Calculated properties

Ni6CuAgIn4 [No. 139] by vdW-DF2 => calculated band gap 0.00 eV
Ge3SeTe2 [No. 156] by DFT-HSE06 => calculated band gap 0.73 eV
Pb2Mg2SSe3 [No. 99], under 4.5 GPa pressure by GLLB-SC => calculated band gap 1.68 eV
RbRhS2 [No. 160], with the lattice vectors of CsRhS2 by r2SCAN+rVV10 => calculated band gap 1.23 eV
Cu2HgSnS3Te [No. 8] by mBEEF => calculated band gap 0.00 eV
PdNi4Cu4In3 [No. 156], under 9 GPa pressure by DFT (LDA) => calculated band gap 0.00 eV
Cs2K3AuO2Te [No. 115], with the lattice vectors of K3Rb2AuO2Te by HISS => calculated band gap 2.89 eV
BeZnHg3Te5 [No. 6] by DFT-HSE06 => calculated band gap 0.79 eV